We ran HSE (32% exact exchange) on Ge in Al15Ga33N48 at +1% strain and found that its energy relative to the unstrained binaries is 4 meV per cation.

We ran HSE (32% exact exchange) on Sn in Al20Ga26B2N48 at −1.5% strain and found that its energy relative to the unstrained binaries is 111 meV per cation.